First-principles data

Crystal & System & Method & Remark & Result \\
\hline
Se-site Te in free-standing 2H-WSe2 single layer & - & dielectric-dependent range-separated hybrid r2SCAN & - & q at E_F = E_VBM + E_g/2 0.00 e; sole thermodynamically stable charge 0.00 e \\
amorphous InGaZnO4 & Zn atom (neighbours O at 1.88, 1.95 and 2.01 Å; nearest metal In at 2.99 Å; 1.8 Å from the defect) at an O vacancy (charge +1; the missing O was bonded to 3 In and 1 Zn; nearest metals Zn at 1.8 Å, In at 2.0 Å, In at 2.3 Å, In at 2.5 Å and Ga at 3.6 Å) & HSE06 on r2SCAN geometries & a learned potential made the glass; this form is never the stable one in HSE06 & spin-up minus spin-down s-electron count in the atomic PAW sphere 0.035 electrons; p spin population ρ_p inside the atom's PAW sphere 0.037 electrons; d component of the site-projected spin magnetisation (PAW sphere) 0.005 electrons \\